First-principles data

When a (10-10)-oriented surface of GaVO3 [P63/mmc] (5.5 Å thin film) is calculated with r²SCAN, the WF is 4.86 eV.